Simulation summary

Formula & Symmetry & System & Method & Remark & Surface formation energy [J/m2] & experimental value \\
\hline
Al$_2$Ti$_5$N$_3$(01$\bar{1}$2) surface & R$\bar{3}$m & - & r²SCAN & - & 1.81 & - \\
Sr$_2$AlGe$_3$(100) surface & Pnma & - & r²SCAN & - & 0.71 & - \\
MgAl$_2$O$_4$ spinel(110) surface & Fd$\bar{3}$m & - & r²SCAN & - & 2.06 & MgAl2O4 (spinel, Fd-3m): mean surface energy 1.8 J/m² (surface enthalpy, derived indirectly, oxide melt solution calorimetry) \\
Cs$_2$PbBi$_2$(110) surface & Ibam & - & r2SCAN+rVV10 & - & 0.20 & - \\
ScPtSi$_2$(100) surface & Pnma & - & r²SCAN & - & 1.59 & - \\
MgGa$_2$Te$_4$(101) surface & I$\bar{4}$ & - & r2SCAN+rVV10 & - & 0.55 & - \\
Cu7Be & Fm-3m & (100) surface & r²SCAN & - & 1.74 & - \\
W4Mo & I4/m & (501) surface & r²SCAN & - & 3.60 & - \\
Hf$_3$Sn(100) surface & I4/mmm & - & r2SCAN+rVV10 & - & 1.93 & - \\
BiTa3O9 & Pnma & (100) surface & r²SCAN & - & 0.98 & - \\
Ag2InAlO4 & P2/m & (100) surface & r²SCAN & - & 0.91 & - \\
La$_2$Cu$_2$Sn(301) surface & P4/mbm & - & r²SCAN & - & 0.93 & - \\
Sn$_3$Te$_2$Se(21$\bar{3}$2) surface & P$\bar{3}$m1 & - & r2SCAN+rVV10 & - & 0.35 & - \\
Ti$_2$Al(312) surface & I4/mcm & - & r²SCAN & - & 1.84 & - \\
Ca$_7$NiSc$_{16}$Se$_{32}$(22$\bar{1}$) surface & C2/m & - & r²SCAN & - & 0.41 & - \\
Th$_4$Ru$_7$Sb$_6$(110) surface & Im$\bar{3}$m & - & r²SCAN & - & 1.43 & - \\
AuIrTe$_4$(100) surface & P2/m & - & r²SCAN & - & 0.31 & - \\
K$_2$ZnTe$_2$(120) surface & Ibam & - & r2SCAN+rVV10 & - & 0.30 & - \\
CaAg$_{16}$Cd$_7$Si$_8$S$_{32}$(20$\bar{1}$) surface & Cm & - & r²SCAN & - & 0.45 & - \\
LaZn$_2$PN$_4$(10$\bar{1}$1) surface & P3$_1$21 & - & r²SCAN & may be polar & 1.79 & - \\
Ag$_2$GeTe$_2$S(201) surface & Cmc2$_1$ & - & r²SCAN & perhaps lowered by a distortion & 0.21 & - \\
Sc$_6$TcPd$_5$(132) surface & Cmmm & - & r²SCAN & - & 1.47 & - \\
ScPt$_2$B(11$\bar{2}$2) surface & P6$_2$22 & - & r²SCAN & - & 1.86 & - \\
MoNi9Zn2 & P4/mmm & (001) surface & r²SCAN & - & 2.19 & - \\
ZrNbO$_4$F(100) surface & Cc & - & r²SCAN & - & 0.58 & - \\
Sr5ZrTi4O15 & R-3m & (01-12) surface & r²SCAN & - & 1.17 & - \\
Sr$_2$CaWO$_6$(11$\bar{3}$) surface & P2$_1$/c & - & r²SCAN & - & 1.17 & - \\
Ra5Ta4O15 & P-3m1 & (0001) surface & r²SCAN & - & 0.58 & - \\
AgZnGaSe3 & C222 & (011) surface & r2SCAN+rVV10 & - & 0.45 & - \\
Y$_3$Rh$_2$Au$_3$(10$\bar{1}$1) surface & P$\bar{6}$2m & - & r²SCAN & - & 1.31 & - \\
ZrVMo(010) surface & Imma & - & r²SCAN & - & 2.48 & - \\
Li$_2$ReBr$_6$(10$\bar{1}$1) surface & P$\bar{3}$1m & - & r2SCAN+rVV10 & - & 0.22 & - \\